Crystal & Space group & Case & Method & Remark & Calculated E$_g$ [eV] & measured \\
\hline
In$_4$PAsSb$_2$ & Amm2, No. 38 & - & hybrid DFT (HSE06) & - & 0.00 & - \\
Bi$_5$Sb$_7$ & - & (010)-oriented slab, thickness ≈ 13 Å, indexed as {11-20} in the underlying hexagonal cell, P substituted for the outermost Sb & hybrid DFT (HSE06) & - & 0.46 & - \\
Nb$_2$NiAl$_3$ & R$\bar{3}$m, No. 166 & - & DFT (r2SCAN) & - & 0.00 & - \\
Ir$_8$Pd (100) & I4/mmm, No. 139 & 8.1 Å thick film & DFT (LDA) & - & 0.00 & - \\
LuNbO$_4$ (lutetium niobate) & C2/m, No. 12 & (001) surface plane, 6.7 Å thick film & hybrid DFT (HSE06) & - & 5.01 & - \\
Sc$_6$As$_2$SeS$_3$ & C2, No. 5 & - & DFT (PBEsol) & - & 0.00 & - \\
WPd2 & Immm & (100) surface, 5.5 Å film & hybrid DFT (HSE06) & - & 0.00 & - \\
BaVS3 & C2221 & - & PBEsol+DMFT & - & 0.00 & - \\
PtTeSe$_4$ & P$\bar{1}$, No. 2 & two-dimensional (2D) nanosheet, number of layers: 3 & HSE06+D3(BJ) & - & 0.70 & - \\
LaZrPd$_2$ & - & (110)-oriented slab, thickness ≈ 7 Å, indices referred to the ordered cell, Lu substituted for the outermost La & DFT (r2SCAN) & - & 0.00 & - \\
RhNbO4 & P2/c & (010) surface, 17.1 Å film & HISS & - & 3.12 & - \\
Ca$_2$AgAuPb$_4$ & P$\bar{4}$m2, No. 115 & - & HISS & - & 0.00 & - \\
MoNCl$_3$ (molybdenum nitride trichloride) & P$\bar{1}$, No. 2 & two-dimensional (2D) nanosheet, 1 monolayer & HISS & - & 3.35 & - \\
YZrN$_2$ & P4/mmm, No. 123 & - & WC & - & 0.00 & - \\
HfNiGe & F$\bar{4}$3m, No. 216 & - & HSE03 & - & 0.60 & - \\
Pd$_6$Cu$_2$Ge (10$\bar{1}$0) & P$\bar{6}$2m, No. 189 & 6.3 Å thick film & hybrid DFT (HSE06) & - & 0.00 & - \\
Au$_3$InSb$_2$ (100) & I4/mmm, No. 139 & 7.9 Å thick film & hybrid DFT (HSE06) & - & 0.00 & - \\
CaPdCuGa$_2$ (100) & I$\bar{4}$m2, No. 119 & 6.4 Å thick film & DFT (PBEsol) & - & 0.00 & - \\
Mg$_5$Rh$_6$Te & Cmmm, No. 65 & - & DFT (r2SCAN) & - & 0.00 & - \\
VS (vanadium monosulfide) & Pnma, No. 62 & - & HISS & - & 0.00 & - \\
Ti$_2$GeN (11$\bar{2}$0) & R$\bar{3}$m, No. 166 & 4.5 Å thick film & DFT (PBEsol) & - & 0.00 & - \\
Sn$_4$Si$_9$C & Cm, No. 8 & - & DFT (r2SCAN) & - & 0.00 & - \\
ErFe₂Si₂ & #139 & - & PBEsol+SOC & - & 0.00 & - \\
TiCrMnAl & F-43m & (110) surface, 4.2 Å film & DFT (LDA) & doubtful & 0.00 & - \\
As2S3 & C2 & - & HSE06+D3(BJ) & - & 1.17 & As2S3 (amorphous): optical gap 2.4 eV (Tauc gap, bulk glass, approximate) \\
K3RbLi4Te4 & I4mm & - & DFT (r2SCAN) & - & 3.02 & - \\
PtZn$_5$Co$_3$ & Imm2, No. 44 & - & DFT (PBEsol) & - & 0.00 & - \\
RhAuCu2 & P4/mmm & - & DFT (LDA) & - & 0.00 & - \\
Au$_4$Ag$_3$Sn$_2$ (100) & C2/m, No. 12 & 17.5 Å thick film & hybrid DFT (HSE06) & - & 0.00 & - \\
RuBC & Amm2, No. 38 & - & hybrid DFT (HSE06) & - & 0.00 & - \\
phenacite-type lithium tungstate & - & - & AM05 & - & 5.13 & optical gap 4.1 eV (direct allowed Tauc fit, UV-Vis Kubelka-Munk Tauc plot) \\
MoCrC (11$\bar{2}$0) & P3m1, No. 156 & 7.3 Å thick film & DFT (PBEsol) & - & 0.00 & - \\